Computed values

Compound	Space group	Functional	Mixing energy relative to Ti2N and Ti2C in the I41/amd structure [meV per atom]
Ti4CN	F222, no. 22	MACE-MPA-0 (machine-learned potential)	4.573